one Sn atom on free-standing graphene with a N-substituted C monovacancy (3 N atoms replacing the rim atoms)
functional: rev-vdW-DF2 on r²SCAN+rVV10 geometries
remark: the same calculation in r2SCAN+rVV10 missed its lab check
adsorption energy at the most stable site, relative to the isolated atom (positive = bound): 4.50 eV
E_TS − E_free atom for penetration through the sheet: 1.04 eV
most favorable site energy, adatom on the perfect sheet as reference: -4.02 eV
energy relative to an adatom on the pristine sheet at the transition state for passing through: 1.51 eV

one W atom on suspended single-layer 1H-WSe2 with two vertically aligned Se vacancies, one per face
functional: r²SCAN+rVV10
remark: this method missed its lab check
adsorption energy at the most stable site, relative to the isolated atom (positive = bound): 5.01 eV
E_TS − E_free atom for penetration through the sheet: -3.16 eV
ΔE at the most stable site vs. bulk W: 3.35 eV
transition-state energy for passing through the sheet, relative to bulk W: 5.20 eV
most favorable site energy, adatom on the perfect sheet as reference: -3.83 eV
energy relative to an adatom on the pristine sheet at the transition state for passing through: -1.98 eV

isolated Rh atom on defective free-standing ML 1H-MoSe2 (one V_Se, upper Se sublayer)
functional: HSE06+rVV10 on r²SCAN+rVV10 geometries
remark: the same calculation in r2SCAN+rVV10 missed its lab check
adsorption energy at the most stable site, relative to the isolated atom (positive = bound): 4.61 eV
E_TS − E_free atom for penetration through the sheet: -1.20 eV
most favorable site energy, adatom on the perfect sheet as reference: -2.18 eV
energy relative to an adatom on the pristine sheet at the transition state for passing through: 1.22 eV

one W atom on free-standing monolayer h-BN with a four-atom hole (one N and its three neighbours) whose 6 rim atoms each carry one H
functional: HSE06+rVV10 on r²SCAN+rVV10 geometries
remark: the same calculation in r2SCAN+rVV10 missed its lab check
adsorption energy at the most stable site, relative to the isolated atom (positive = bound): 0.37 eV
E_TS − E_free atom for penetration through the sheet: 0.94 eV
most favorable site energy, adatom on the perfect sheet as reference: -0.04 eV
energy relative to an adatom on the pristine sheet at the transition state for passing through: 1.27 eV